DFT results

Compound; Symmetry; System; Method; Remark; Result
gallium mononitride; -; 2D slab; LAK; -; electron affinity 2.98 eV
VMnSr2O6; No. 123; -; SevenNet-l3i5 (machine-learned potential); -; "shear modulus (Hill average) 65.13 GPa; Young's modulus (Hill average) 168.1 GPa; elastic constant C11 225.6 GPa; elastic constant C12 83.01 GPa; elastic constant C13 107.2 GPa; elastic constant C33 162.3 GPa"
WHfN2; No. 156; -; r2SCAN+SOC; -; volume 13.1 Å³ per atom
TiZrBa2O6; No. 225; -; PBEsol; doubtful: it includes the strain energy of another functional's geometry; energy relative to the P4/mmm structure -18.48 meV/atom
BiSbTe3; -; 2D slab; r2SCAN+rVV10; -; electron affinity 4.18 eV
Hf3CN2; P6322; +0.8% biaxial strain in the (0001) plane; r²SCAN; -; "density of states within about 0.4 eV of the Fermi level 0.254 states/eV per atom; energy relative to the unstrained cell 2.988 meV/atom; mean in-plane stress, positive in tension 5.221 GPa"
Sb2SSeI2; No. 31; uniaxially strained by +2.4% along [010], zero transverse strain; MACE-MPA-0+D3(BJ) (machine-learned potential); -; "energy relative to the unstrained cell 1.644 meV/atom; uniaxial stress, positive in tension 0.677 GPa"
YCa; No. 221; uniaxial strain ∥ [110]: -2%; PET-MAD-S 1.6 (machine-learned potential); without LO-TO splitting; highest zone-center phonon frequency 178 cm⁻¹
YCd4PO4; P4/mmm; -; PBE; -; "lattice constant a 4.658 Å; lattice constant c 7.803 Å; density 6.215 g/cm³; mean distance to the nearest neighbour 2.344 Å"
PdCoFe4; No. 6; -; PBE; -; "density of states within about 0.2 eV of the Fermi level 0.824 states/eV per atom; spin polarisation near the Fermi level -37.59 %; largest spin moment on one atom 2.715 μB"
Ni2PtCoSi4; No. 6; -; PBE; -; formation energy -0.56 eV per atom
orthorhombic Sr2Si; Pnma; +1.5% biaxial strain in the (010) plane, other dimensions held; PET-MAD-S 1.6 (machine-learned potential); -; "energy relative to the unstrained cell 3.333 meV/atom; mean in-plane stress, positive in tension 1.032 GPa"